Calculated properties

Compound & Space group & Case & Functional & Remark & Result \\
\hline
amorphous HfO (atomic ratio Hf:O = 33.3:66.7) & - & Co interstitial (Coᵢ), mean over sites & DFT-r2SCAN & the same calculation in HSE06 failed its lab check; a learned potential made the glass & transition level above valence band (+4/+3) 0.04 eV; transition level above valence band (+4/+2) 0.40 eV \\
La₃Cu₄Au₂ & C2/m & - & DFT-r2SCAN & - & field gradient Vzz (Au) 29.8 ×10²¹ V/m²; field gradient's asymmetry (Au) 0.14; quadrupole coupling size (Au) 394 MHz; highest NQR line (Au) 198 MHz \\
NaLi₂MnO₄ & Pmn2₁ & - & r2SCAN+SOC & - & orbital moments (spins along a, Mn) -0.021 μB; orbital moments (spins along b, Mn) -0.020 μB \\
NbP₄O₁₂ & C2/c & at 600 K & DFT-r2SCAN & - & four phonon percent of heat carrying phonons scattering 16; tunnelling percent of conductivity 38 \\
cubic ZrRh₃(111) on orthorhombic Si₂N₂O(100) & - & - & r2SCAN+rVV10 & this method failed a lab check: work of separation & work of separation 2.95 J/m² \\
MnRuP & Pm & - & DFT-r2SCAN & - & formation energy -0.43 eV/atom \\
Ni₈Ir & I4/mmm & recoil-free γ-ray resonance absorption by iridium-193 & DFT-r2SCAN & - & quadrupole splitting (Ir) -0.10 mm/s; field gradient Vzz (Ir) -0.67 ×10²¹ V/m²; field gradient's asymmetry (Ir) 0.00 \\
Ca₅Sn₂Bi & I4/mcm & - & DFT-r2SCAN & - & volume 31.8 Å³/atom \\